Calculated properties

* bare Pd(111), ordered monolayer of the phosphonic acid C10H6F17O3P (R-PO(OH)2 → RPO3H* + ½ H2, R = 1H,1H,2H,2H-perfluorodecyl): rev-vdW-DF2 (remark: not checked against measurements; r2SCAN+rVV10's magnetism here may be an artefact; a small difference, which magnifies errors) ΔE_rxn per additional molecule for a coverage change from 3.05 to 3.81 nm⁻² (exothermic if negative) -1.3 eV
* adsorbate-free Al(111) surface, ordered monolayer of the phosphonic acid C12H27O3P (R-PO(OH)2 → RPO3* + H2, R = dodecyl): rev-vdW-DF2 (remark: not checked against measurements; a thicker slab binds a little more weakly; a small difference, which magnifies errors) ΔE_rxn per additional molecule for a coverage change from 3.63 to 4.15 nm⁻² (exothermic if negative) -4.3 eV
* adsorbate-free Pt(111) surface, ordered monolayer of the amine C10H6F17N (R-NH2 → RNH2*, R = 1H,1H,2H,2H-perfluorodecyl): rev-vdW-DF2 (remark: not checked against measurements; a small difference, which magnifies errors) ΔE_rxn per additional molecule for a coverage change from 2.50 to 3.00 nm⁻² (exothermic if negative) -1.1 eV, ΔE_rxn per additional molecule for a coverage change from 3.00 to 3.75 nm⁻² (exothermic if negative) -1.3 eV
* pristine NiAl(110), ordered monolayer of the carboxylic acid C12H24O3 (R-COOH → RCOO* + ½ H2, R = 11-hydroxyundecyl): optB88-vdW on rev-vdW-DF2 geometries (remark: not checked against measurements; a small difference, which magnifies errors) ΔE_rxn per additional molecule for a coverage change from 3.46 to 4.33 nm⁻² (exothermic if negative) -3.2 eV
* adsorbate-free Co(0001) surface, ordered monolayer of the thiol C6H5F9S (R-SH → RS* + ½ H2, R = 1H,1H,2H,2H-perfluorohexyl): optB88-vdW on rev-vdW-DF2 geometries (remark: not checked against measurements; a small difference, which magnifies errors) ΔE_rxn per additional molecule for a coverage change from 2.72 to 3.17 nm⁻² (exothermic if negative) -2.7 eV, ΔE_rxn per additional molecule for a coverage change from 3.17 to 3.81 nm⁻² (exothermic if negative) -2.7 eV
* bare RuAl(110), ordered monolayer of the sulfonic acid C4H10O3S (R-SO3H → RSO3* + ½ H2, R = butyl): rev-vdW-DF2 (remark: not checked against measurements; r2SCAN+rVV10's magnetism here may be an artefact; a small difference, which magnifies errors) ΔE_rxn per additional molecule for a coverage change from 3.19 to 3.99 nm⁻² (exothermic if negative) -1.8 eV
* bare monoclinic ZrO2(001), ordered monolayer of the amine C4H11N (R-NH2 → RNH2*, R = butyl): rev-vdW-DF2 (remark: not checked against measurements; the surface may rebuild to a lower form; a small difference, which magnifies errors; at one density or more, includes a rearrangement of the surface) ΔE_rxn per additional molecule for a coverage change from 2.48 to 3.73 nm⁻² (exothermic if negative) -1.3 eV
* bare tetragonal SrTiO3(001), TiO2-ended, ordered monolayer of the amine C8H19N (R-NH2 → RNH2*, R = octyl): rev-vdW-DF2 (remark: not checked against measurements; a small difference, which magnifies errors) ΔE_rxn per additional molecule for a coverage change from 3.30 to 4.95 nm⁻² (exothermic if negative) -1.4 eV
* adsorbate-free Ta(110) surface, ordered monolayer of the thiol C6HF5S (R-SH → RS* + ½ H2, R = pentafluorophenyl): optB88-vdW on rev-vdW-DF2 geometries (remark: not checked against measurements; a small difference, which magnifies errors; at one density or more, a packing with broken molecules is lower, so the layer may not last; at one density or more, a ring has leant over, and binds through its carbons) ΔE_rxn per additional molecule for a coverage change from 3.26 to 3.72 nm⁻² (exothermic if negative) -1.4 eV
* bare Ir(111), ordered monolayer of the phosphonic acid C12H24F3O3P (R-PO(OH)2 → RPO3H* + ½ H2, R = 12,12,12-trifluorododecyl): optB88-vdW on rev-vdW-DF2 geometries (remark: not checked against measurements; a thicker slab probably binds a little more strongly; a small difference, which magnifies errors) ΔE_rxn per additional molecule for a coverage change from 3.14 to 3.93 nm⁻² (exothermic if negative) -3.0 eV, ΔE_rxn per additional molecule for a coverage change from 3.93 to 4.49 nm⁻² (exothermic if negative) -2.6 eV
* pristine MgO(100), ordered monolayer of the amine C6H7N (R-NH2 → RNH2*, R = phenyl): r2SCAN+rVV10 on rev-vdW-DF2 geometries (remark: not checked against measurements; a small difference, which magnifies errors) ΔE_rxn per additional molecule for a coverage change from 3.25 to 3.79 nm⁻² (exothermic if negative) -0.9 eV
* adsorbate-free Rh(111) surface, ordered monolayer of the phosphonic acid C12H11O3P (R-PO(OH)2 → RPO3H* + ½ H2, R = biphenyl-4-yl): rev-vdW-DF2 (remark: not checked against measurements; a small difference, which magnifies errors) ΔE_rxn per additional molecule for a coverage change from 3.22 to 4.02 nm⁻² (exothermic if negative) -3.1 eV, ΔE_rxn per additional molecule for a coverage change from 4.02 to 4.60 nm⁻² (exothermic if negative) -0.4 eV
* adsorbate-free Au(111) surface, ordered monolayer of the amine C8H19N (R-NH2 → RNH2*, R = octyl): BEEF-vdW on rev-vdW-DF2 geometries (remark: not checked against measurements; without the herringbone reconstruction; a small difference, which magnifies errors; at one density or more, not every molecule is bonded to the surface) ΔE_rxn per additional molecule for a coverage change from 3.92 to 4.58 nm⁻² (exothermic if negative) -1.1 eV, ΔE_rxn per additional molecule for a coverage change from 4.58 to 5.49 nm⁻² (exothermic if negative) -0.5 eV
* adsorbate-free rutile-type TiO2(110), ordered monolayer of the thiol C2H6S (R-SH → RS* + H*, R = ethyl, H* on a surface anion): r2SCAN+rVV10 on rev-vdW-DF2 geometries (remark: not checked against measurements; sensitive to the slab's thickness; a small difference, which magnifies errors; at one density or more, not every molecule is bonded to the surface; at one density or more, protons moved, so the layer isn't quite the equation's product) ΔE_rxn per additional molecule for a coverage change from 3.49 to 5.23 nm⁻² (exothermic if negative) -0.2 eV
* adsorbate-free rutile-type SnO2(110), ordered monolayer of the thiol C10H5F17S (R-SH → RS* + H*, R = 1H,1H,2H,2H-perfluorodecyl, H* on a surface anion): BEEF-vdW on rev-vdW-DF2 geometries (remark: not checked against measurements; sensitive to the slab's thickness; a small difference, which magnifies errors) ΔE_rxn per additional molecule for a coverage change from 1.86 to 2.33 nm⁻² (exothermic if negative) -2.5 eV, ΔE_rxn per additional molecule for a coverage change from 2.33 to 3.11 nm⁻² (exothermic if negative) -1.8 eV
* adsorbate-free W(110) surface, ordered monolayer of the carboxylic acid C7H6O2 (R-COOH → RCOO* + ½ H2, R = phenyl): rev-vdW-DF2 (remark: not checked against measurements; a small difference, which magnifies errors; at one density or more, a carboxylate has bent over, and binds through its carbon too; at one density or more, a ring has leant over, and binds through its carbons) ΔE_rxn per additional molecule for a coverage change from 3.54 to 4.04 nm⁻² (exothermic if negative) -2.5 eV, ΔE_rxn per additional molecule for a coverage change from 4.04 to 4.72 nm⁻² (exothermic if negative) -2.3 eV